[BEEF-vdW] L1₂-ordered Pt3Ag, Ir-on-Ag substitution, sublattice concentration 1/8: density of states within about 0.4 eV of the Fermi level = 0.990 states/eV per atom
[DFT (r2SCAN)] titanium niobium carbide (TiNb2C2) (space group C2/c), Si-on-C substitution, sublattice concentration 1/12: density of states within about 0.4 eV of the Fermi level = 0.519 states/eV per atom
[hybrid DFT (HSE06)] lanthanum palladium gold antimonide (La2Pd4AuSb3) (space group P-4m2), neutral native Sb interstitial, 30 atoms/cell: density of states within about 0.4 eV of the Fermi level = 0.331 states/eV per atom
[MS-PBEl] Ta2Si (space group I4/mcm), Mo substituting for Ta, 1 in 16: density of states within about 0.4 eV of the Fermi level = 0.599 states/eV per atom
[r²SCAN+SOC] Pt3Al (space group Pm-3m): density of states within about 0.4 eV of the Fermi level = 0.562 states/eV per atom
[hybrid DFT (HSE06)] Ag2CuAl4 intermetallic (space group Cm): density of states within about 0.4 eV of the Fermi level = 0.259 states/eV per atom
[DFT (r2SCAN)] Mg14InBi intermetallic (space group P-6m2): density of states within about 0.4 eV of the Fermi level = 0.388 states/eV per atom
[HISS] Zr6PtPd (space group Pm-3): density of states within about 0.4 eV of the Fermi level = 0.783 states/eV per atom